First-principles data

PBE run on Y5Fe5In (Cmcm, orthorhombic) finished: a-axis lattice constant = 4.306 Å, cell length b = 10.11 Å, unit-cell edge length c = 20.81 Å
PBEsol run on Ga3PAs2 (P3m1, trigonal), -2% uniaxial strain along [1-100] finished: a-axis lattice constant = 3.884 Å, unit-cell edge length c = 19.52 Å, ρ = 5.014 g/cm³, average nearest-neighbour interatomic distance = 2.387 Å, d_min(Ga–first shell) = 2.364 Å, first-shell Ga bond distance (max.) = 2.456 Å
rev-vdW-DF2 run on YbGePCl (R3m, rhombohedral), +1.6% biaxial strain in the (0001) plane finished: a-axis lattice constant = 3.872 Å, unit-cell edge length c = 22.34 Å, ρ = 5.358 g/cm³, average nearest-neighbour interatomic distance = 2.627 Å, d_min(Yb–first shell) = 2.697 Å, first-shell Yb bond distance (max.) = 2.861 Å
PBE run on delta′-dititanium nitride, +0.75% biaxial strain in the (001) plane finished: a-axis lattice constant = 4.180 Å, unit-cell edge length c = 8.834 Å, ρ = 4.724 g/cm³, average nearest-neighbour interatomic distance = 2.046 Å, d_min(Ti–first shell) = 2.046 Å, first-shell Ti bond distance (max.) = 2.096 Å; vs lab value: unstrained Ti2N (P42/mnm): density = 4.91 g/cm³ (X-ray density); unstrained Ti2N (δ, I41/amd): a = 4.149, c = 8.786 Å
r2SCAN run on Sn3Ge2 (P4/mbm, tetragonal), +1% uniaxial strain along [110] finished: a-axis lattice constant = 7.983 Å, unit-cell edge length c = 3.772 Å, ρ = 6.928 g/cm³, average nearest-neighbour interatomic distance = 3.002 Å, d_min(Ge–first shell) = 2.992 Å, mean strain normal to the load axis = -0.375 %
PBE+U run on Cs2Li3FeO4 (Ibam, orthorhombic) finished: a-axis lattice constant = 5.103 Å, cell length b = 10.15 Å, unit-cell edge length c = 12.04 Å
PBE run on ZrMn6Si6 (P6/mmm, hexagonal) finished: a-axis lattice constant = 4.976 Å, unit-cell edge length c = 7.849 Å
PBE run on In2Al3As5 (C2, monoclinic), +2% biaxial strain in the (001) plane finished: a-axis lattice constant = 13.43 Å, cell length b = 6.023 Å, unit-cell edge length c = 9.395 Å, ρ = 4.328 g/cm³, average nearest-neighbour interatomic distance = 2.532 Å, d_min(Al–first shell) = 2.492 Å